B<sub>2</sub>Pt<sub>3</sub>Y (P6/mmm) | DFT-PBEsol | basal-plane ρλ: 13.75 10⁻¹⁶ Ω m² | c-axis resistivity scaling figure of merit (ρ<sub>0λ</sub>): 5.288 10⁻¹⁶ Ω m² | isotropic Poisson ratio (VRH): 0.316 | v<sub>L</sub> (polycrystal): 5.064 km s⁻¹ | isotropic aggregate V<sub>S</sub>: 2.628 km s⁻¹ | θ<sub>D</sub>^el: 364.9 K
ZrGa2Si (P4/mmm) | DFT-r2SCAN (remark: doubtful: it relaxed to a cell whose proportions differ from the given one's by over 8%) | basal-plane ρλ: 8.208 10⁻¹⁶ Ω m² | c-axis resistivity scaling figure of merit (ρ<sub>0λ</sub>): 10.49 10⁻¹⁶ Ω m²
Hf<sub>3</sub>NiRu<sub>2</sub> (P4/mmm) | DFT-PBEsol | basal-plane ρλ: 12.07 10⁻¹⁶ Ω m² | c-axis resistivity scaling figure of merit (ρ<sub>0λ</sub>): 8.682 10⁻¹⁶ Ω m² | isotropic Poisson ratio (VRH): 0.322 | v<sub>L</sub> (polycrystal): 4.673 km s⁻¹ | isotropic aggregate V<sub>S</sub>: 2.396 km s⁻¹ | θ<sub>D</sub>^el: 315.7 K
BaGe<sub>2</sub>Pd (R-3m) | DFT-r2SCAN | basal-plane ρλ: 17.28 10⁻¹⁶ Ω m² | c-axis resistivity scaling figure of merit (ρ<sub>0λ</sub>): 39.90 10⁻¹⁶ Ω m²
AgMg<sub>2</sub>Sc (P4mm) | DFT-r2SCAN | basal-plane ρλ: 14.48 10⁻¹⁶ Ω m² | c-axis resistivity scaling figure of merit (ρ<sub>0λ</sub>): 13.85 10⁻¹⁶ Ω m²
Mo (molybdenum) (Im-3m), (111) in-plane biaxial strain of -0.8% | DFT (LDA) | basal-plane ρλ: 5.550 10⁻¹⁶ Ω m² | c-axis resistivity scaling figure of merit (ρ<sub>0λ</sub>): 5.630 10⁻¹⁶ Ω m² | energy difference ΔE with respect to the unstrained lattice: 2.582 meV atom⁻¹ | average in-plane stress (tensile positive): -3.339 GPa
NbNiTi (I4mm) | r2SCAN+rVV10 | basal-plane ρλ: 11.71 10⁻¹⁶ Ω m² | c-axis resistivity scaling figure of merit (ρ<sub>0λ</sub>): 13.67 10⁻¹⁶ Ω m²
Zr2O (P-3m1) | DFT-PBEsol | basal-plane ρλ: 24.91 10⁻¹⁶ Ω m² | c-axis resistivity scaling figure of merit (ρ<sub>0λ</sub>): 11.47 10⁻¹⁶ Ω m²
LaIr2Al2 (I4/mmm) | DFT-PBEsol | basal-plane ρλ: 21.86 10⁻¹⁶ Ω m² | c-axis resistivity scaling figure of merit (ρ<sub>0λ</sub>): 8.338 10⁻¹⁶ Ω m² | isotropic Poisson ratio (VRH): 0.308 | v<sub>L</sub> (polycrystal): 4.406 km s⁻¹ | isotropic aggregate V<sub>S</sub>: 2.322 km s⁻¹ | θ<sub>D</sub>^el: 291.7 K
AlMgNi<sub>2</sub> (P4/mmm), fixed MgPt<sub>2</sub>Al cell | DFT-r2SCAN | basal-plane ρλ: 9.750 10⁻¹⁶ Ω m² | c-axis resistivity scaling figure of merit (ρ<sub>0λ</sub>): 11.23 10⁻¹⁶ Ω m²